Calculated properties

Calculations on Pt$_{7}$NiBa$_{4}$P$_{12}$ [P-1, no. 2] with DFT-r2SCAN (remark: doubtful: it includes the strain energy of another functional's geometry) yield a mixing energy relative to BaPt$_{2}$P$_{3}$ and BaNi$_{2}$P$_{3}$ in the P21/c structure of 12.75 meV per atom.